First-principles data

When Ti8GeSi7 (P-1) is calculated with r²SCAN, the shear modulus G is 101.9 GPa and the Young's modulus (Y) is 250 GPa.